Calculated properties

## Ti<sub>2</sub>Pt<sub>9</sub>Pd in P4/mmm, #123, point defect Ag<sub>Pt</sub> (site 2 of 4), 1 in 18
DFT-r2SCAN results
ΔE<sub>sub</sub>: 1.0 eV

## Mo<sub>2</sub>GaC MAX phase in P6<sub>3</sub>/mmc, #194, point defect Nb<sub>Mo</sub>, 1 in 16
DFT-PBEsol results
ΔE<sub>sub</sub>: -0.9 eV